Relaxed structures from a DFT study of interstitial O near the interface of Al2O3 on GaN(0001)

They can include metastable forms and reference structures, such as a clean host or a free molecule. Learned potentials proposed many of the starting structures, and made any amorphous part.

A periodic cell (Al52Ga75H4N75O80, charge -2), relaxed in r2SCAN:
286
Lattice="11.4785 0 0 -0.4415 11.47 0 -0.3313 -0.3754 23.6772" pbc="T T T"
N 3.476 0.919 0.023
N 5.654 3.254 0.033
N 8.792 2.465 0.1
N 2.555 4.021 0.098
N 10.987 4.82 0.078
N 7.918 5.518 0.061
N 7.028 8.56 0.14
N 3.942 9.376 0.138
N 0.839 10.152 0.122
N 6.581 0.182 0.219
N 0.378 1.717 0.204
N 4.793 6.277 0.199
N 1.722 7.089 0.237
N 10.113 7.858 0.23
N 9.213 10.894 0.268
Ga 5.21 1.503 0.688
Ga 2.2 2.218 0.715
Ga 10.518 3.049 0.735
Ga 7.413 3.757 0.672
Ga 4.347 4.481 0.749
Ga 2.62 10.65 0.748
Ga 8.345 0.737 0.818
Ga 1.251 5.267 0.768
Ga 9.632 6.037 0.766
Ga 6.601 6.761 0.765
Ga 3.523 7.595 0.789
Ga 0.388 8.386 0.817
Ga 5.705 9.825 0.773
Ga 10.998 11.384 0.824
Ga 8.744 9.084 0.85
N 5.218 1.455 2.682
N 2.139 2.22 2.691
N 10.531 2.997 2.705
N 7.432 3.744 2.683
N 4.332 4.503 2.724
N 1.252 5.284 2.729
N 9.646 6.04 2.736
N 6.56 6.8 2.733
N 3.462 7.579 2.743
N 5.677 9.865 2.732
N 2.58 10.638 2.72
N 8.318 0.704 2.758
N 0.383 8.35 2.762
N 8.758 9.102 2.787
N 10.978 11.402 2.76
Ga 6.537 0.191 3.345
Ga 3.461 0.954 3.342
Ga 5.67 3.234 3.326
Ga 7.875 5.516 3.344
Ga 4.787 6.288 3.342
Ga 0.377 1.728 3.356
Ga 8.759 2.498 3.35
Ga 2.571 4 3.352
Ga 10.969 4.772 3.368
Ga 1.7 7.06 3.376
Ga 10.089 7.818 3.376
Ga 6.984 8.582 3.376
Ga 3.902 9.366 3.356
Ga 0.827 10.13 3.387
Ga 9.202 10.895 3.379
N 6.529 0.186 5.301
N 3.433 0.949 5.306
N 0.358 1.714 5.317
N 8.755 2.482 5.314
N 5.654 3.237 5.296
N 2.55 4 5.318
N 10.957 4.762 5.329
N 7.862 5.527 5.306
N 4.769 6.298 5.306
N 1.677 7.051 5.333
N 10.073 7.815 5.33
N 6.975 8.593 5.326
N 3.878 9.36 5.311
N 0.797 10.117 5.337
N 9.194 10.89 5.329
Ga 8.298 0.693 5.936
Ga 5.199 1.456 5.935
Ga 7.417 3.747 5.941
Ga 4.322 4.511 5.927
Ga 6.537 6.801 5.94
Ga 3.444 7.572 5.947
Ga 8.749 9.1 5.946
Ga 5.642 9.872 5.939
Ga -0.078 -0.068 5.968
Ga 2.115 2.221 5.969
Ga 10.517 2.982 5.973
Ga 1.234 5.271 5.986
Ga 9.621 6.028 5.955
Ga 0.356 8.329 5.97
Ga 2.56 10.635 5.96
N -0.081 -0.074 7.922
N 8.287 0.681 7.883
N 5.172 1.451 7.883
N 2.093 2.223 7.931
N 10.513 2.973 7.935
N 7.407 3.741 7.894
N 4.303 4.517 7.878
N 9.602 6.015 7.906
N 6.528 6.811 7.89
N 3.422 7.57 7.898
N 0.338 8.316 7.922
N 8.746 9.097 7.89
N 5.616 9.874 7.882
N 2.535 10.629 7.909
N 1.212 5.266 7.959
Ga 6.511 0.189 8.52
Ga 8.734 2.457 8.531
Ga 5.625 3.236 8.499
Ga 4.758 6.3 8.513
Ga 10.041 7.793 8.544
Ga 6.961 8.618 8.498
Ga 3.854 9.354 8.546
Ga 9.182 10.887 8.534
Ga 3.41 0.94 8.561
Ga 0.343 1.693 8.614
Ga 2.562 3.996 8.573
Ga 10.907 4.762 8.601
Ga 7.833 5.528 8.552
Ga 1.67 7.06 8.574
Ga 0.78 10.097 8.571
N 5.607 3.237 10.424
N 4.754 6.311 10.445
N 6.951 8.665 10.424
N 6.487 0.209 10.451
N 3.367 0.935 10.507
N 8.732 2.451 10.463
N 2.579 4.003 10.547
N 7.788 5.524 10.512
N 1.665 7.046 10.548
N 10.009 7.758 10.479
N 3.821 9.348 10.49
N 0.766 10.046 10.519
N 9.188 10.89 10.466
N 0.329 1.673 10.602
N 10.875 4.763 10.586
Ga 7.371 3.704 11.045
Ga 8.73 9.119 11.048
Ga 5.153 1.465 11.094
Ga 4.377 4.543 11.123
Ga 1.215 5.255 11.091
Ga 6.493 6.873 11.075
Ga 5.599 9.911 11.08
Ga -0.107 -0.155 11.211
Ga 8.261 0.662 11.15
Ga 2.102 2.227 11.218
Ga 10.453 2.945 11.172
Ga 3.447 7.562 11.153
Ga 0.28 8.269 11.153
Ga 2.504 10.615 11.172
Ga 9.502 6.032 11.269
H 8.296 0.563 12.678
O 7.29 3.286 12.836
O 6.545 7.423 12.819
O 4.925 1.633 12.893
O 8.978 9.011 12.88
O 5.227 9.995 12.883
O 4.794 4.642 12.975
O 1.095 5.199 12.954
O 3.762 7.375 12.969
O 0.001 7.959 12.993
O -0.358 10.856 13.004
O 2.472 10.859 13.024
O 1.796 2.534 13.057
O 10.364 3.043 13.091
O 9.01 6.132 13.12
Al 5.578 3.078 13.742
Al 8.104 7.698 13.673
Al 5.205 8.415 13.842
Al 8.657 2.864 13.908
Al 0.46 3.69 13.855
Al 0.453 6.541 13.943
Al 10.492 9.346 13.919
Al 4.076 11.004 13.936
Al 4.137 5.967 14.024
Al 1.07 11.202 14.23
Al 2.711 2.348 14.591
O 8.633 1.272 14.724
O 6.953 8.684 14.845
O -0.373 5.16 14.872
O 4.214 3.144 14.969
Al 9.235 5.7 14.952
O 5.159 6.984 15.001
O 4.091 9.445 14.975
O 0.571 9.696 15.014
O 5.51 0.433 15.084
O 0.356 0.825 15.141
O 9.573 7.561 15.079
O 2.976 0.667 15.151
O 6.718 2.889 15.174
O 8.91 3.987 15.186
O 9.393 10.236 15.178
O 1.259 7.166 15.307
Al 10.104 0.483 15.359
O 1.291 3.141 15.421
O 3.174 5.387 15.369
Al 7.011 1.128 15.639
O 7.464 5.932 15.658
Al 7.927 9.667 15.955
Al 6.479 7.366 16.135
Al 7.373 4.183 16.277
Al 0.872 8.584 16.297
Al 4.466 0.92 16.524
Al 4.081 4.135 16.541
Al 2.289 6.353 16.647
O 7.234 11.108 16.611
Al 0.539 1.906 16.673
Al -0.243 4.956 16.683
Al 3.945 9.164 16.686
O 10.251 1.308 16.891
O 9.661 5.753 16.904
Al 9.542 7.539 17.035
O 2.473 8.209 17.115
O 7.928 8.282 17.077
O 6.111 1.472 17.245
O 5.799 4.53 17.24
O 3.727 2.454 17.272
O 10.834 8.776 17.267
O 5.257 8.066 17.364
O -0.176 3.426 17.526
O 0.699 6.122 17.523
O 3.922 10.786 17.453
O 3.188 5.201 17.73
O 8.425 3.761 17.769
Al 9.53 2.419 18.05
Al 7.054 0.368 18.144
O 1.426 1.398 18.131
Al 9.033 5.303 18.705
O 8.448 1.145 18.81
O 9.653 7.097 18.898
Al 3.418 2.435 18.997
Al 10.389 9.315 18.955
Al 5.883 4.629 19.058
Al 5.114 7.651 19.098
O 1.996 10.086 19.056
Al 1.573 0.1 19.333
O 8.748 10.065 19.288
Al 3.811 10.598 19.348
O 5.843 10.726 19.257
O -0.557 10.989 19.28
Al 0.318 3.36 19.417
O 10.536 2.122 19.534
O 2.146 3.621 19.514
O 10.661 4.833 19.502
Al 2.982 5.311 19.514
O 4.752 5.991 19.537
Al -0.069 6.567 19.53
Al 9.872 0.426 19.643
O 3.414 0.801 19.695
O 4.887 3.296 19.704
O 7.5 5.166 19.686
O 1.807 6.615 19.715
Al 1.96 8.425 19.708
O 3.829 8.69 19.673
O 0.145 8.377 19.765
Al 7.139 9.68 19.817
O 6.574 8.066 19.928
O 1.522 -0.055 21.296
O 3.913 10.66 21.337
O 9.365 0.593 21.399
O 6.758 2.044 21.39
O 0.536 3.542 21.361
O 3.126 5.102 21.396
O 10.869 6.316 21.453
O 1.942 8.72 21.545
Al 5.302 2.963 21.593
O 8.973 3.85 21.575
Al 7.635 5.127 21.63
O 7.348 9.729 21.599
Al 3.21 0.547 21.704
O 3.515 2.346 21.681
O 5.871 4.748 21.661
O 8.11 6.907 21.708
O 10.191 9.289 21.712
Al 10.635 4.549 21.819
O 4.91 7.637 21.811
Al 8.393 2.113 21.874
Al 2.258 3.627 21.861
Al 6.707 8.054 21.859
Al 3.667 8.989 21.898
Al 0.54 9.779 21.893
Al 4.56 5.894 22.003
Al 9.756 7.519 22.049
Al 8.857 10.451 22.121
H 6.266 -0.193 22.873
H 0.055 1.308 22.859
H 1.37 6.749 22.892

A periodic cell (Al52Ga75H4N75O80), relaxed in r2SCAN:
286
Lattice="11.4785 0 0 -0.4415 11.47 0 -0.3313 -0.3754 23.6772" pbc="T T T"
N 7.865 5.503 0.04
N 0.792 10.097 0.036
N 8.74 2.46 0.104
N 2.525 4.002 0.098
N 10.954 4.796 0.111
N 6.968 8.557 0.147
N 6.542 0.177 0.229
N 0.338 1.694 0.187
N 4.756 6.269 0.162
N 1.689 7.066 0.243
N 3.907 9.371 0.191
N 10.053 7.837 0.267
N 9.159 10.888 0.278
Ga 5.163 1.488 0.677
Ga 2.159 2.193 0.712
Ga 7.359 3.743 0.673
Ga 2.546 10.63 0.746
Ga 8.305 0.735 0.844
Ga 10.476 3.018 0.756
Ga 4.316 4.475 0.751
Ga 1.222 5.248 0.797
Ga 9.582 6.012 0.793
Ga 6.559 6.754 0.77
Ga 3.487 7.574 0.81
Ga 0.346 8.361 0.822
Ga 5.675 9.832 0.823
Ga 10.966 11.345 0.793
Ga 8.693 9.082 0.874
N 5.191 1.451 2.664
N 2.117 2.208 2.677
N 10.508 2.981 2.712
N 7.402 3.736 2.673
N 4.314 4.498 2.713
N 1.232 5.272 2.739
N 9.618 6.024 2.744
N 6.536 6.794 2.729
N 3.443 7.569 2.749
N 2.546 10.631 2.708
N 10.958 11.385 2.734
N 8.295 0.699 2.772
N 0.359 8.338 2.758
N 8.731 9.097 2.797
N 5.655 9.863 2.759
Ga 3.439 0.945 3.342
Ga 5.647 3.224 3.332
Ga 6.515 0.195 3.362
Ga 0.357 1.707 3.357
Ga 8.735 2.493 3.364
Ga 2.554 3.984 3.355
Ga 10.946 4.757 3.379
Ga 7.848 5.506 3.355
Ga 4.768 6.28 3.354
Ga 1.678 7.052 3.386
Ga 10.064 7.81 3.381
Ga 6.965 8.575 3.397
Ga 3.875 9.364 3.365
Ga 0.799 10.122 3.392
Ga 9.186 10.89 3.391
N 6.526 0.193 5.31
N 3.433 0.95 5.301
N 0.357 1.702 5.315
N 8.751 2.478 5.322
N 5.652 3.233 5.294
N 2.549 3.991 5.314
N 10.95 4.756 5.332
N 7.857 5.524 5.309
N 4.766 6.298 5.308
N 1.67 7.051 5.336
N 10.067 7.815 5.329
N 6.976 8.594 5.338
N 3.873 9.367 5.317
N 0.789 10.119 5.334
N 9.194 10.888 5.339
Ga 7.416 3.745 5.947
Ga 4.322 4.507 5.925
Ga 6.538 6.802 5.944
Ga 3.44 7.576 5.943
Ga 5.646 9.879 5.942
Ga -0.08 -0.073 5.99
Ga 8.298 0.688 5.953
Ga 5.195 1.456 5.95
Ga 2.113 2.212 5.976
Ga 10.521 2.972 5.976
Ga 1.233 5.264 5.977
Ga 9.621 6.032 5.959
Ga 0.347 8.335 5.969
Ga 8.754 9.099 5.967
Ga 2.548 10.644 5.961
N -0.064 -0.079 7.948
N 8.306 0.675 7.905
N 5.187 1.459 7.901
N 2.11 2.217 7.939
N 10.538 2.961 7.938
N 7.429 3.747 7.898
N 4.323 4.52 7.871
N 1.228 5.261 7.945
N 9.622 6.032 7.91
N 6.547 6.821 7.89
N 3.433 7.588 7.895
N 0.343 8.337 7.916
N 8.772 9.099 7.917
N 5.65 9.893 7.885
N 2.534 10.655 7.907
Ga 6.528 0.207 8.547
Ga 8.758 2.456 8.524
Ga 5.647 3.247 8.506
Ga 7.857 5.539 8.544
Ga 4.776 6.305 8.482
Ga 1.66 7.068 8.527
Ga 6.986 8.625 8.506
Ga 3.875 9.398 8.496
Ga 3.43 0.95 8.59
Ga 0.369 1.681 8.637
Ga 2.584 3.992 8.558
Ga 10.919 4.759 8.577
Ga 10.074 7.801 8.58
Ga 0.8 10.097 8.607
Ga 9.206 10.886 8.571
N 5.653 3.274 10.432
N 4.777 6.338 10.42
N 6.995 8.669 10.44
N 3.863 9.43 10.425
N 6.514 0.243 10.497
N 8.773 2.452 10.459
N 2.622 3.996 10.526
N 7.829 5.548 10.506
N 1.665 7.055 10.485
N 10.078 7.769 10.537
N 9.232 10.888 10.518
N 3.411 0.954 10.553
N 0.375 1.649 10.644
N 10.895 4.76 10.553
N 0.816 10.039 10.575
Ga 3.454 7.625 10.922
Ga 7.433 3.727 11.005
Ga 1.25 5.248 11.014
Ga 5.179 1.52 11.142
Ga 10.502 2.945 11.131
Ga 4.394 4.58 11.115
Ga 6.515 6.875 11.053
Ga 8.776 9.115 11.088
Ga 5.639 9.919 11.056
Ga 8.304 0.675 11.166
Ga 2.548 10.639 11.21
Ga 2.144 2.243 11.255
Ga 9.551 6.035 11.271
Ga 0.347 8.258 11.252
Ga -0.502 11.28 11.296
H 8.356 0.618 12.702
O 7.44 3.342 12.834
O 1.07 5.016 12.84
O 6.522 7.363 12.822
O 3.672 7.872 12.793
O 4.941 1.872 12.936
O 4.897 4.684 12.941
O 2.986 6.559 12.911
O 9.036 8.942 12.92
O 5.3 9.921 12.875
O 1.87 2.515 13.11
O 10.426 2.997 13.076
O 9.009 6.133 13.117
O -0.267 10.703 13.091
O 2.552 10.879 13.11
O 0.254 7.877 13.168
Al 5.789 3.254 13.605
Al 8.088 7.649 13.654
Al 0.471 3.652 13.832
Al 5.246 8.3 13.838
Al 8.805 2.879 13.874
Al 1.065 6.438 13.88
Al 4.17 10.839 13.931
Al 10.541 9.178 14.063
Al 3.922 5.601 14.219
Al 1.102 11.175 14.297
Al 2.754 2.492 14.662
O 8.624 1.338 14.769
O -0.274 5.298 14.843
Al 9.359 5.748 14.887
O 6.903 8.58 14.857
O 5.496 0.421 15.025
O 5 6.794 14.975
O 4.201 9.374 14.993
O 3.926 3.876 15.063
O 2.31 6.054 15.105
O 9.62 7.631 15.104
O 0.358 0.798 15.161
O 6.565 2.986 15.216
O 8.976 4.012 15.168
O 9.396 10.216 15.205
O 2.992 0.83 15.274
O 0.711 9.682 15.255
Al 10.094 0.464 15.387
O 1.246 3.17 15.431
Al 6.981 1.161 15.585
O 7.481 5.921 15.586
Al 7.913 9.603 15.942
Al 6.434 7.26 16.104
Al 7.449 4.223 16.269
Al 4.464 0.822 16.5
O 7.23 11.079 16.55
Al -0.234 5.001 16.632
Al 0.548 1.932 16.658
Al 3.983 9.107 16.68
Al 4.325 4.018 16.811
Al 2.252 6.447 16.788
O 10.28 1.337 16.894
O 9.651 5.804 16.936
O 2.459 8.2 16.923
Al 0.936 9.225 16.928
Al 9.588 7.595 17.034
O 7.919 8.236 17.08
O 6.116 1.428 17.2
O 3.801 2.394 17.256
O 0.62 6.327 17.3
O 5.246 7.976 17.329
O 5.919 4.57 17.385
O 10.739 8.912 17.43
O -0.158 3.481 17.529
O 3.933 10.729 17.45
O 3.237 5.223 17.581
O 8.463 3.793 17.763
Al 9.558 2.456 18.035
Al 7.131 0.367 18.072
O 1.484 1.395 18.12
O 1.548 9.909 18.51
Al 9.036 5.345 18.691
O 8.458 1.195 18.776
Al 3.268 2.326 18.952
O 9.68 7.207 18.98
Al 5.057 7.669 19.074
Al 10.25 9.291 19.128
Al 1.503 0.006 19.247
Al 5.893 4.647 19.23
O 5.879 10.794 19.238
O 8.656 10.118 19.334
O -0.651 11.009 19.34
Al 0.274 3.444 19.415
O 2.094 3.655 19.373
O 3.738 8.818 19.417
Al 4.064 10.659 19.352
O 10.538 2.168 19.537
O 10.666 4.924 19.476
Al 2.949 5.285 19.468
O 4.668 6.018 19.521
O 3.384 0.624 19.595
O 1.746 6.641 19.561
Al 9.828 0.486 19.678
O 4.769 3.295 19.66
O 7.535 5.201 19.717
Al -0.166 6.637 19.727
Al 1.939 8.451 19.663
O 6.489 8.1 19.928
Al 7.09 9.696 19.862
O 0.115 8.477 20.037
O 1.566 -0.246 21.157
O 6.715 2.08 21.338
O 0.524 3.603 21.333
O 3.057 5.093 21.348
O 3.968 10.632 21.32
O 9.297 0.618 21.413
O 5.815 4.756 21.541
O 10.799 6.322 21.52
O 2.028 8.692 21.476
O 3.409 2.281 21.573
Al 5.229 2.938 21.571
O 8.953 3.853 21.587
O 7.235 9.759 21.631
Al 3.165 0.465 21.692
Al 7.607 5.13 21.659
O 8.023 6.924 21.719
O 10.031 9.267 21.711
O 4.826 7.656 21.752
Al 0.468 9.613 21.77
Al 8.335 2.13 21.89
Al 2.221 3.617 21.895
Al 10.601 4.532 21.896
Al 6.632 8.071 21.886
Al 4.492 5.899 21.972
Al 3.66 9.016 22.016
Al 9.646 7.518 22.111
Al 8.76 10.473 22.14
H -0.007 1.299 22.843
H 6.244 -0.224 22.884
H 1.349 6.712 22.899
N 3.095 0.513 23.661
N 5.263 2.869 23.655

A periodic cell (Al52Ga75H4N75O80), relaxed in r2SCAN:
286
Lattice="11.4785 0 0 -0.4415 11.47 0 -0.3313 -0.3754 23.6772" pbc="T T T"
N 7.879 5.502 0.045
N 0.796 10.093 0.031
N 8.756 2.46 0.115
N 2.54 4.006 0.072
N 10.968 4.787 0.104
N 6.971 8.556 0.147
N 6.55 0.178 0.225
N 0.347 1.688 0.183
N 4.758 6.272 0.166
N 1.696 7.066 0.244
N 3.912 9.375 0.186
N 10.057 7.834 0.293
N 9.159 10.885 0.287
Ga 5.171 1.487 0.667
Ga 2.167 2.198 0.695
Ga 7.374 3.741 0.674
Ga 4.321 4.477 0.747
Ga 2.55 10.635 0.734
Ga 8.311 0.736 0.848
Ga 10.492 3.015 0.76
Ga 1.234 5.245 0.786
Ga 9.598 6.001 0.797
Ga 6.568 6.751 0.766
Ga 3.492 7.579 0.811
Ga 0.354 8.36 0.826
Ga 5.68 9.832 0.818
Ga 10.971 11.34 0.791
Ga 8.693 9.08 0.883
N 5.2 1.443 2.654
N 2.128 2.202 2.664
N 10.521 2.974 2.712
N 7.412 3.728 2.67
N 4.322 4.489 2.706
N 1.244 5.262 2.729
N 9.633 6.012 2.747
N 6.548 6.785 2.723
N 3.453 7.563 2.747
N 2.554 10.625 2.699
N 10.969 11.375 2.733
N 8.304 0.693 2.772
N 0.371 8.332 2.76
N 8.74 9.089 2.802
N 5.665 9.856 2.755
Ga 3.448 0.938 3.333
Ga 0.37 1.698 3.349
Ga 5.657 3.215 3.325
Ga 4.781 6.271 3.345
Ga 6.524 0.187 3.356
Ga 8.747 2.485 3.362
Ga 2.564 3.977 3.35
Ga 10.962 4.748 3.381
Ga 7.86 5.498 3.35
Ga 1.688 7.041 3.378
Ga 10.076 7.8 3.379
Ga 6.974 8.565 3.393
Ga 3.884 9.359 3.359
Ga 0.811 10.113 3.393
Ga 9.195 10.883 3.388
N 6.54 0.18 5.302
N 3.444 0.932 5.294
N 0.369 1.691 5.306
N 8.764 2.465 5.317
N 5.664 3.217 5.284
N 2.559 3.977 5.309
N 10.966 4.742 5.335
N 7.872 5.509 5.301
N 4.783 6.279 5.296
N 1.683 7.031 5.324
N 10.083 7.8 5.327
N 6.993 8.577 5.332
N 3.888 9.35 5.311
N 0.804 10.101 5.338
N 9.205 10.875 5.334
Ga 8.311 0.676 5.95
Ga 5.208 1.44 5.937
Ga 7.429 3.731 5.938
Ga 4.334 4.491 5.915
Ga 6.553 6.786 5.936
Ga 3.453 7.551 5.923
Ga 5.666 9.863 5.929
Ga -0.07 -0.084 5.976
Ga 2.123 2.197 5.964
Ga 10.531 2.957 5.974
Ga 1.247 5.253 5.982
Ga 9.633 6.018 5.956
Ga 0.365 8.309 5.967
Ga 8.771 9.085 5.963
Ga 2.567 10.624 5.962
N -0.056 -0.09 7.929
N 8.32 0.661 7.901
N 5.201 1.438 7.885
N 2.118 2.193 7.926
N 10.545 2.942 7.937
N 7.44 3.73 7.884
N 4.332 4.495 7.859
N 9.633 6.013 7.905
N 6.568 6.8 7.878
N 3.452 7.544 7.865
N 0.371 8.294 7.917
N 8.8 9.082 7.912
N 5.681 9.87 7.867
N 2.563 10.616 7.919
N 1.243 5.25 7.956
Ga 6.541 0.186 8.535
Ga 8.759 2.444 8.529
Ga 5.662 3.226 8.486
Ga 2.593 3.966 8.546
Ga 7.871 5.515 8.544
Ga 4.797 6.281 8.472
Ga 7.014 8.6 8.496
Ga 3.922 9.326 8.464
Ga 3.447 0.936 8.565
Ga 0.377 1.664 8.634
Ga 10.928 4.741 8.57
Ga 1.705 7.05 8.563
Ga 10.095 7.776 8.58
Ga 0.791 10.071 8.562
Ga 9.22 10.874 8.569
N 5.659 3.244 10.405
N 4.818 6.294 10.392
N 7.036 8.641 10.426
N 3.945 9.314 10.383
N 6.524 0.224 10.481
N 3.419 0.924 10.542
N 8.756 2.445 10.465
N 2.618 3.96 10.515
N 10.9 4.737 10.54
N 7.85 5.518 10.503
N 10.107 7.744 10.537
N 0.799 10.016 10.517
N 9.253 10.882 10.518
N 0.379 1.639 10.643
N 1.73 7.034 10.551
Ga 2.591 10.556 10.945
Ga 7.411 3.713 11.043
Ga 1.247 5.219 10.992
Ga 5.686 9.894 11.041
Ga 5.197 1.505 11.143
Ga 10.486 2.926 11.126
Ga 4.401 4.538 11.055
Ga 6.549 6.848 11.05
Ga 3.534 7.563 11.07
Ga 8.809 9.102 11.078
Ga 8.312 0.659 11.164
Ga 2.146 2.214 11.271
Ga 9.562 6.011 11.271
Ga 0.375 8.247 11.251
Ga -0.474 11.275 11.3
H 8.36 0.637 12.697
O 2.808 10.072 12.74
O 1.072 5.085 12.821
O 6.641 7.34 12.819
O 4.904 1.915 12.898
O 7.313 3.413 12.876
O 4.742 4.749 12.906
O 3.943 7.46 12.867
O 9.095 8.983 12.914
O 5.515 9.948 12.881
O 1.805 2.54 13.12
O 10.35 3.034 13.056
O 9.062 6.133 13.13
O -0.21 10.75 13.111
O 0.233 7.918 13.175
O 2.991 -0.207 13.598
Al 5.586 3.314 13.72
Al 8.185 7.675 13.657
Al 0.417 3.675 13.78
Al 5.362 8.3 13.789
Al 8.701 2.91 13.871
Al 4.011 6.03 13.927
Al 0.818 6.428 13.93
Al 4.291 10.769 13.901
Al 10.565 9.251 14.066
Al 1.398 -0.168 14.484
Al 2.672 2.567 14.693
O 8.523 1.352 14.754
O -0.337 5.284 14.784
O 2.406 6.234 14.756
Al 9.321 5.73 14.925
O 6.984 8.573 14.854
O 5.359 0.485 15.042
O 4.034 3.678 15.035
O 4.335 9.347 14.963
O 0.196 0.949 15.144
O 5.103 6.794 15.053
O 9.64 7.635 15.106
O 6.559 3.009 15.243
O 8.964 3.995 15.195
O 9.393 10.265 15.218
O 0.641 9.748 15.312
Al 9.968 0.53 15.428
O 1.171 3.315 15.429
O 2.752 1.008 15.526
Al 6.885 1.189 15.585
O 7.539 5.927 15.661
Al 7.929 9.621 15.956
Al 6.496 7.288 16.133
Al 7.441 4.219 16.298
Al 4.35 0.892 16.547
Al 2.393 6.509 16.511
O 7.187 11.086 16.535
Al -0.144 4.985 16.576
Al 4.054 9.154 16.648
Al 0.502 1.977 16.681
Al 4.339 4.012 16.765
O 2.535 8.248 16.822
O 10.2 1.388 16.932
O 0.74 6.411 16.924
Al 0.959 9.174 16.936
O 9.745 5.801 16.959
Al 9.624 7.59 17.02
O 7.964 8.253 17.097
O 6.072 1.436 17.212
O 5.302 8.039 17.342
O 3.802 2.454 17.398
O 5.92 4.569 17.395
O 3.235 5.273 17.44
O 3.907 10.75 17.44
O 10.762 8.887 17.462
O -0.13 3.522 17.559
O 8.456 3.826 17.794
Al 7.091 0.366 18.067
O 1.352 1.395 18.149
Al 9.485 2.461 18.096
O 1.542 9.888 18.515
Al 9.074 5.357 18.701
O 8.406 1.184 18.814
O 9.696 7.205 19.01
Al 3.408 2.391 19.117
Al 5.056 7.68 19.064
Al 10.235 9.284 19.143
Al 1.478 0.011 19.234
Al 5.92 4.674 19.221
O 5.852 10.777 19.227
O 8.639 10.113 19.334
Al 4.036 10.649 19.336
Al 0.299 3.412 19.397
O 2.141 3.69 19.368
Al 2.909 5.349 19.377
O 3.721 8.805 19.413
O -0.67 10.995 19.365
O 10.697 4.934 19.512
O 4.646 6.017 19.456
O 1.661 6.657 19.471
O 3.37 0.627 19.584
O 10.49 2.189 19.563
Al 9.811 0.481 19.685
O 4.888 3.292 19.733
O 7.553 5.228 19.729
Al 1.921 8.456 19.668
Al -0.197 6.655 19.824
O 6.485 8.095 19.936
Al 7.072 9.698 19.864
O 0.099 8.499 20.093
O 1.566 -0.257 21.152
O 0.539 3.584 21.32
O 3.038 5.151 21.311
O 3.956 10.628 21.306
O 9.305 0.612 21.427
O 6.739 2.067 21.381
O 3.409 2.298 21.507
O 2.029 8.668 21.48
Al 5.279 2.959 21.6
O 8.958 3.857 21.592
O 5.823 4.795 21.564
O 10.797 6.325 21.572
O 7.216 9.768 21.633
Al 3.159 0.465 21.673
Al 7.618 5.144 21.666
O 8.026 6.934 21.733
O 4.823 7.657 21.747
O 10.007 9.263 21.736
Al 0.46 9.605 21.763
Al 8.361 2.129 21.903
Al 2.235 3.652 21.862
Al 10.612 4.515 21.883
Al 6.628 8.072 21.886
Al 4.479 5.909 21.978
Al 3.659 9.015 22.01
Al 9.636 7.527 22.147
Al 8.745 10.47 22.15
H -0.003 1.293 22.839
H 6.259 -0.222 22.881
H 1.36 6.72 22.901
N 3.103 0.522 23.641
N 5.269 2.873 23.652
